Calculated properties

DFT (LDA) gives AlB7N8 (Cmm2) (-1.5% uniaxial strain along [100]) a calculated E_gap of 3.87 eV. DFT-PBEsol gives wurtzite GaN (P63mc) (+0.75% biaxial strain in the (0001) plane) a calculated E_gap of 1.84 eV. Experiment gives unstrained GaN (wurtzite, P63mc) a band gap of 3.39 eV (298 K). HSE06+D3(BJ) gives AlAs2In2P (I-4m2, tetragonal) a calculated E_gap of 1.25 eV. PBE+D3 predicts that CSi (P3m1, trigonal) has a calculated E_gap of 1.75 eV. When CSi (α, P63mc) is measured, the band gap is 2.9 eV (indirect, approximate). DFT (r2SCAN) gives HfSi3Ti2V2 (Pmmm, orthorhombic) a calculated E_gap of 0.00 eV. DFT-PBEsol predicts that CrN (I4/mmm, tetragonal) (-3% biaxial strain in the (001) plane) has a calculated E_gap of 0.00 eV. GW (G0W0 from PBE) gives ordered Hf0.75Ti0.25O2 (Cmmm, orthorhombic) a calculated E_gap of 3.22 eV. HSE06@PBE gives CaHgF2I2 (R-3m) a calculated E_gap of 3.70 eV. DFT-PBE predicts that a sheet of ordered Hf0.5Zr0.5SSe has a calculated E_gap of 0.72 eV. B3PW91 predicts that GeO4Ti (F-43m, cubic) (at 4.5 GPa) has a calculated E_gap of 6.53 eV. HSEsol gives ordered Cd0.5Hg0.5Se0.5Te0.5 (P3m1, trigonal) a calculated E_gap of 0.00 eV. GW (G0W0 from LDA) gives AlBaHSi (P3m1, trigonal) a calculated E_gap of 0.95 eV.